Simulation summary

Crystal & System & Method & Remark & Si 2p binding energy minus its mean over interior atoms of the silicon without the defect [eV] \\
\hline
SiO2/Si(001) & Si atom (bonded to 1 O at 1.63 Å, 1 F at 1.77 Å and 2 Si at 2.32 Å; bonded to the added F; 1.1 Å into the Si from the interface) at a regular Si-Si bond with added F (charge +1; 0.2 Å into the amorphous SiO2 from the interface) in a stack & HSE06 ΔSCF & atoms' shifts narrowly missed their lab check; one small model of the interface; the frozen core made Si's shifts 12% too large in test molecules & 2.97 \\